First-principles data

Task: estimate the r2SCAN + spin-orbit coupling result for MgCo5Al4 [P4/mmm, No. 123].
Answer: anisotropy constant K 0.20 MJ/m³ and anisotropy energy E_ani 0.048 meV per magnetic atom

Q: What does r2SCAN+rVV10 give for Cs5AuPoO2 [P4/mmm, No. 123]?
A: The electric field gradient (EFG) V_zz at gold nuclei is -61.4 ×10²¹ V/m², the Au quadrupolar asymmetry parameter η_Q is 0.00, the modulus of the gold nuclear quadrupole coupling e²Qq/h is 813 MHz and the Au NQR frequency ν_NQR (highest line) is 406 MHz.

Q: What does r2SCAN give for NiMn4O8 [C2/m]?
A: The paramagnetic Curie–Weiss temperature is -99 K.

Q: What does r2SCAN give for ZnAuF6 [P2_1/c, No. 14]?
A: The modulus of the gold nuclear quadrupole coupling e²Qq/h is 303 MHz and the Au NQR frequency ν_NQR (highest line) is 152 MHz.

Q: What does r2SCAN give for Au-197 Mossbauer data on Hf4AuGa3 [Pmm2, No. 25]?
A: The Au quadrupole splitting is -1.37 mm/s, the electric field gradient (EFG) V_zz at gold nuclei is -12.9 ×10²¹ V/m² and the Au quadrupolar asymmetry parameter η_Q is 0.03.

Task: estimate the r2SCAN result for Ta4Zn3 [P6/mmm, No. 191].
Answer: Re(ε) at 633 nm 0.33

Q: What does r2SCAN with HSE06 band edges give for a N-on-Al antisite (N_Al) in Ca3AlN3 [P2_1/c, No. 14]?
A: The emission FWHM at 300 K for hole capture in charge state +1 is 0.58 eV.

Q: What does r2SCAN with HSE06 band edges give for a Nb atom occupying a Mo lattice site (Nb_Mo) in double perovskite Ba2MgMoO6 (optimal growth conditions for forming the defect)?
A: The defect formation energy at the valence band maximum (q = 0) is 1.05 eV and the defect formation energy at the valence band maximum (q = -1) is 1.95 eV.

Task: estimate the r2SCAN result for Ir-193 Mossbauer data on Hf3IrGa3 [Cmcm, No. 63].
Answer: Ir quadrupole splitting -1.91 mm/s, electric field gradient (EFG) V_zz at iridium nuclei -12.3 ×10²¹ V/m² and Ir quadrupolar asymmetry parameter η_Q 0.11

Task: estimate the r2SCAN+rVV10 result for the 197Au Mössbauer spectrum of AuIrTe2 [R-3m].
Answer: Au quadrupole splitting -4.72 mm/s, electric field gradient (EFG) V_zz at gold nuclei -44.5 ×10²¹ V/m² and Au quadrupolar asymmetry parameter η_Q 0.00

Q: What does r2SCAN give for a largely disordered LaW electrode on a-HfSiO4 (remark: a learned potential made the glass)?
A: The work function of the separated electrode is 2.650 eV and the work per unit area to separate the interface without relaxation is 3.074 J/m2.

Q: What does r2SCAN+rVV10 with HSE06 band edges give for the BiOF (001)/CaHCl (001) interface (remark: this method missed its lab check)?
A: The CBO (BiOF − CaHCl) is -2.27 eV.

Task: estimate the r2SCAN+U result for Mn2FeWO6 [P1].
Answer: square root of the a-axis mean-square displacement of W at 298 K 0.063 Å, b-axis RMS displacement of W at 298 K 0.065 Å, square root of the c-axis mean-square displacement (MSD) of W at 298 K 0.065 Å, square root of the a-axis mean-square displacement of O at 298 K 0.081 Å, b-axis RMS displacement of O at 298 K 0.083 Å and square root of the c-axis mean-square displacement (MSD) of O at 298 K 0.089 Å

Q: What does r2SCAN give for Ag3CrCl2F6 [C2/m, No. 12]?
A: The Curie temp. is 136 K, the mean-field ordering temperature is 178 K, the paramagnetic Curie–Weiss temperature is 178 K and the energy width of the spin-wave spectrum is 80 meV.

Task: estimate the r2SCAN result for La2Ir2In3 [C2/m, No. 12].
Answer: electric field gradient (EFG) V_zz at iridium nuclei 19.2 ×10²¹ V/m² and Ir quadrupolar asymmetry parameter η_Q 0.01

Task: estimate the HSE06 + spin-orbit coupling result for electron transport in monoclinic K2SnCl6.
Answer: S (300 K, doping 1e+21 cm⁻³) -21 uV/K

Task: estimate the r2SCAN result for LaIrAs [I4_1md, No. 109].
Answer: modulus of the iridium nuclear quadrupole coupling e²Qq/h 759 MHz and Ir NQR frequency ν_NQR (highest line) 383 MHz

Task: estimate the r2SCAN with HSE06 band edges result for a F atom occupying an O lattice site (F_O) in Nb9O21(PO4) [I-4, No. 82] (at (0.18, 0.78, 0.02), Wyckoff 8g, synthesis conditions most conducive to this defect) (remark: further charges may be stable; By its imaginary polar vibration the perfect crystal would distort at 0 K, and these numbers are for the undistorted form).
Answer: defect formation energy at the valence band maximum (q = +1) -3.48 eV and defect formation energy at the valence band maximum (q = 0) 0.20 eV

Q: What does r2SCAN give for Ti3CoAu [Cmcm, No. 63]?
A: The electric field gradient (EFG) V_zz at cobalt nuclei is -0.84 ×10²¹ V/m², the modulus of the cobalt nuclear quadrupole coupling e²Qq/h is 8.51 MHz, the Co NQR frequency ν_NQR (highest line) is 1.81 MHz, the electric field gradient (EFG) V_zz at gold nuclei is -14.4 ×10²¹ V/m² and the Au quadrupolar asymmetry parameter η_Q is 0.26.

Q: What does HSE06 + spin-orbit coupling give for electron transport in FeAs4 [C2/m, No. 12]?
A: The S (900 K, doping 1e+18 cm⁻³) is -245 uV/K, the S (900 K, doping 1e+19 cm⁻³) is -441 uV/K, the S (900 K, doping 1e+20 cm⁻³) is -266 uV/K and the S (900 K, doping 1e+21 cm⁻³) is -114 uV/K.

Q: What does r2SCAN+rVV10 with HSE06 band edges give for the PbSe (100)/AlF3 (01-12) interface (remark: this method missed its lab check)?
A: The CBO (PbSe − AlF3) is -1.59 eV.

Task: estimate the r2SCAN+U with HSE06's shift result for amorphous Si0.78La0.16B0.06OxNy (N/(N+O) = 0.44) (remark: a learned potential made the glass).
Answer: calculated Tauc optical gap 4.773 eV and n at 633 nm 1.827

Q: What does HSE06 + spin-orbit coupling give for ZrGeTe [P4/nmm, No. 129]?
A: The undoped Seebeck coefficient at 300 K is 1 uV/K, the undoped Seebeck coefficient at 600 K is 0 uV/K and the undoped Seebeck coefficient at 900 K is 2 uV/K.

Q: What does r2SCAN give for Na3Sc(BO3)2 [P2_1/c, No. 14] (at T = 300 K)?
A: The median lifetime of heat-carrying phonons along the direction of highest thermal conductivity is 1.0 ps.

Task: estimate the r2SCAN result for Y2MgIrO6 [P2_1/c, No. 14].
Answer: Ir-site μ_spin magnitude (incl. SOC) 0.14 μ_B

Task: estimate the r2SCAN+rVV10 result for Nb3SI3Br4 [P3m1, No. 156].
Answer: hull distance 13 meV atom⁻¹

Q: What does r2SCAN+rVV10 give for the 197Au Mössbauer spectrum of Au2NpBr6 [C2/c]?
A: The Au quadrupole splitting is -3.40 mm/s, the electric field gradient (EFG) V_zz at gold nuclei is -31.4 ×10²¹ V/m² and the Au quadrupolar asymmetry parameter η_Q is 0.37.

Task: estimate the HSE06 + spin-orbit coupling result for marcasite-type FeSe2 [Pnnm, No. 58].
Answer: intrinsic σ/τ at 900 K 0.00044 ×10¹⁸ per Ω m s

Task: estimate the r2SCAN result for ScPt2Ga [I4/mmm, No. 139].
Answer: electric field gradient (EFG) V_zz at platinum nuclei -3.71 ×10²¹ V/m² and Pt quadrupolar asymmetry parameter η_Q 0.00

Task: estimate the r2SCAN result for Be2Si2As3P [C2, No. 5].
Answer: square root of the a-axis mean-square displacement of Be at 298 K 0.088 Å, b-axis RMS displacement of Be at 298 K 0.088 Å, square root of the c-axis mean-square displacement (MSD) of Be at 298 K 0.088 Å, square root of the a-axis mean-square displacement of Si at 298 K 0.073 Å, b-axis RMS displacement of Si at 298 K 0.074 Å and square root of the c-axis mean-square displacement (MSD) of Si at 298 K 0.074 Å

Q: What does r2SCAN+rVV10 with HSE06 band edges give for a N atom occupying an O lattice site (N_O) in Ba3Sb2O [Pbam, No. 55]?
A: The lower bound on the Huang–Rhys factor S for electron capture in charge state 0 is 12.4.

Task: estimate the HSE06 + spin-orbit coupling result for Ge3Si13 [P1, No. 1].
Answer: intrinsic Seebeck coefficient along the direction of highest electrical conductivity at 600 K -54 uV/K, intrinsic Seebeck coefficient along the direction of highest electrical conductivity at 900 K -13 uV/K, thermoelectric power of the undoped crystal along its second-best conducting axis at 900 K -26 uV/K and undoped Seebeck coefficient along the third-best conducting direction at 900 K -32 uV/K